First-principles data

* a free-standing (-101) film of 12 cation layers cut from monoclinic (P21/c) ZrO2, bare: r2SCAN+rVV10 (remark: not checked against measurements) mean bond length in cation layer 1 (counted from the surface, mean of both faces) 2.045 Å, mean bond length in cation layer 2 (counted from the surface, mean of both faces) 2.140 Å, mean bond length in cation layer 3 (counted from the surface, mean of both faces) 2.162 Å, mean bond length in cation layer 4 (counted from the surface, mean of both faces) 2.142 Å, mean bond length in cation layer 5 (counted from the surface, mean of both faces) 2.143 Å, mean bond length in cation layer 6 (counted from the surface, mean of both faces) 2.144 Å
* substrate-free Hf<sub>0.5</sub>Zr<sub>0.5</sub>O<sub>2</sub> film 8 cation layers thick, cut parallel to the (110) plane of the monoclinic P21/c crystal, ordered in alternate Hf and Zr planes, 2×1 simulation cell, zero adsorbate coverage: r2SCAN+rVV10 (remark: not checked against measurements) mean bond length in cation layer 1 (counted from the face with the higher vacuum level) 2.070 Å, mean bond length in cation layer 2 (counted from the face with the higher vacuum level) 2.129 Å, mean bond length in cation layer 3 (counted from the face with the higher vacuum level) 2.125 Å, mean bond length in cation layer 4 (counted from the face with the higher vacuum level) 2.131 Å, mean bond length in cation layer 5 (counted from the face with the higher vacuum level) 2.131 Å, mean bond length in cation layer 6 (counted from the face with the higher vacuum level) 2.125 Å
* polar o-phase (Pca21) HfO<sub>2</sub> (100) film with 6 layers of metal ions and vacuum on both sides, bare 1×2 slab, polar axis along c: r2SCAN+rVV10 (remark: not checked against measurements) mean bond length in cation layer 1 (counted from the surface, mean of both faces) 2.046 Å, mean bond length in cation layer 2 (counted from the surface, mean of both faces) 2.109 Å, mean bond length in cation layer 3 (counted from the surface, mean of both faces) 2.122 Å